Simulation summary

Al₂Ba₃N₄ (space group Pnna)
functional: DFT-r2SCAN
specific heat capacity at constant volume cV (T = 298 K): 0.342 J g⁻¹ K⁻¹

TiNb3O6 (space group R-3)
functional: r2SCAN+U
specific heat capacity at constant volume cV (T = 298 K): 0.449 J g⁻¹ K⁻¹

double half-Heusler InNi₂Ti₂Sb
functional: DFT-r2SCAN
specific heat capacity at constant volume cV (T = 298 K): 0.307 J g⁻¹ K⁻¹

NiCa₂Te₄O₁₀Cl₂ (space group P1̄)
functional: r2SCAN+U
specific heat capacity at constant volume cV (T = 298 K): 0.433 J g⁻¹ K⁻¹

ordered inverse spinel TiMn₂O₄
functional: r2SCAN+U
specific heat capacity at constant volume cV (T = 298 K): 0.622 J g⁻¹ K⁻¹

TiGeO4 (space group I-4m2)
functional: DFT-r2SCAN
specific heat capacity at constant volume cV (T = 298 K): 0.572 J g⁻¹ K⁻¹

O3-CoNaO₂ (space group R3̄m)
functional: r2SCAN+U
specific heat capacity at constant volume cV (T = 298 K): 0.635 J g⁻¹ K⁻¹

Cs₂P₂S₆ (space group Immm)
functional: r2SCAN+rVV10
specific heat capacity at constant volume cV (T = 298 K): 0.416 J g⁻¹ K⁻¹